compound & space group & system & functional & d$_{NN}$(W–Te) at q = +2 [angstrom] & magnitude of the W displacement from its lattice site for defect charge +2 [angstrom] & d$_{NN}$(W–Te) at q = 0 [angstrom] & magnitude of the W displacement from its lattice site for defect charge 0 [angstrom] & d$_{NN}$(W–Te) at q = -1 [angstrom] & magnitude of the W displacement from its lattice site for defect charge -1 [angstrom] \\
\hline
cubic Mg$_{3}$CdTe$_{4}$ & P$\bar{4}$3m, no. 215 & W$_\text{Mg}$ defect, an ordered alloy & DD-RSH-CAM & 2.62 & 0.01 & 2.76 & 0.00 & 2.80 & 0.01 \\